Calculated properties

With rev-vdW-DF2, we obtain for beta-ZrI2 a minimum I-Zr distance of 2.905 Å and a shortest Zr-Zr interatomic distance of 3.187 Å.